DFT results

Within r2SCAN on r2SCAN+rVV10 geometries, one He atom in Al₂SiO₅ glass (lowest-energy site in one cell, centered 2.63 Å from the nearest atom of the pristine glass, shortest contact He–O 2.65 Å) (remark: not checked against measurements; a learned potential made the glass) is found to have a solution energy (from the free gas, negative if bound) of 0.04 eV.